Computed values

Pd2CuGa in P4/mmm, -0.8% biaxial strain in the (001) plane by PET-OMat-S (machine-learned potential) (remark: without LO-TO splitting) → highest phonon wavenumber at q = 0 (without LO–TO splitting) 218 1/cm
La2ScAg in I4/mmm, No. 139 by DFT-PBEsol → D(E) averaged from about 0.2 eV below to about 0.2 eV above EF 1.214 states/eV per atom